CaCoAsH (P4/nmm, No. 129)
functional: r2SCAN
formation energy from the elements: -0.68 eV/atom

Cs₂TlVF₆ (Fm3̄m, No. 225)
functional: r2SCAN
theoretical density: 5.37 g/cm³
E_compound − E_competing phases: -7 meV per atom
cohesive energy Ec: 4.32 eV/atom
expt.: density 5.38 g/cm³ (elpasolite, powder)

PbAl₂Te₄ (I4̄, No. 82)
functional: HSE06 with spin-orbit coupling
computed bandgap energy: 1.10 eV

Ra₂BaWO₆ (I4/m, No. 87)
functional: r2SCAN
mean atomic volume: 17.5 Å3/atom

SrHg₂Bi (Cmcm, No. 63)
functional: r2SCAN
net magnetic moment μ: 0.00 μB/atom

TlBi(SeO3)2 (P-3m1)
functional: r2SCAN
theoretical density: 4.92 g/cm³
E_compound − E_competing phases: 68 meV per atom
cohesive energy Ec: 3.58 eV/atom

HfTaB₄ (P6/mmm, No. 191)
functional: PBE
theoretical density: 11.66 g/cm³
E_compound − E_competing phases: -11 meV per atom
cohesive energy Ec: 7.43 eV/atom
density of states at the Fermi energy: 0.22 per eV per atom

Sr2FeHfO6 (I-4c2)
functional: PBE+U
computed bandgap energy: 0.63 eV

RbPdAuCl4 (Pnma)
functional: r2SCAN
theoretical density: 4.13 g/cm³
E_compound − E_competing phases: 44 meV per atom
cohesive energy Ec: 2.94 eV/atom

ZnMn₂F₆ (C2/m, No. 12)
functional: PBE
net magnetic moment μ: 0.56 μB/atom

Mn₂CrSbO₆ (R3, No. 146)
functional: r2SCAN+rVV10
net magnetic moment μ: 0.00 μB/atom

Rb2KNaS4 (P-6m2)
functional: r2SCAN+rVV10
theoretical density: 2.46 g/cm³
cohesive energy Ec: 3.06 eV/atom